Simulation summary

| crystal | symmetry | case | theory | result |
|---|---|---|---|---|
| Se$_4$SnW | P2/m, #10 | - | rVV10 | near-Fermi-level density of states (DOS, window half-width ≈ 0.2 eV) 0.378 states/eV per atom |
| C$_3$Ta$_2$V | P$\bar{3}$m1, #164 | - | DFT-PBEsol | cell volume per atom 10.3 Å3/atom |
| C15 Au$_2$Na | - | uniaxial strain ε = -0.75% along [110] | DFT-PBE | density 11.11 g/cm³; mean nearest-neighbor separation 2.955 Å; smallest first-neighbour distance of sodium 3.274 Å; d$_{max}$ from Na to its first coordination shell 3.442 Å; average lateral strain 0.234 % |
| PbZnSSe | P4/mmm | - | SCAN | near-Fermi-level density of states (DOS, window half-width ≈ 0.2 eV) 0.186 states/eV per atom; mean magnitude of the group velocity on the Fermi surface 7.234 10⁵ m/s |